Calculated properties

DFT-HSE06 predicts that Ga3Mg3NaTe8 (#81) has a computed band-gap energy of 2.25 eV.
r2SCAN+rVV10 gives Ti12N13 (#164) a G of 195 GPa and an E of 479 GPa.
r2SCAN+U gives V8Ti7SiO28 (#1) an E_form of -2.85 eV/atom.
DFT-r2SCAN predicts that AuCo8Li7C32O32 (#160) has a volume of 17.2 A^3/atom.